We ran r2SCAN+rVV10 on Rb₄La₃PaTe₈ (R3̄m) and found that its total DOS at the Fermi energy calculated with SOC is 0.42 per eV per atom.
When NbRu₄Sn₃ (I4/mmm) is calculated with r²SCAN, the total DOS at the Fermi energy calculated with SOC is 0.33 per eV per atom.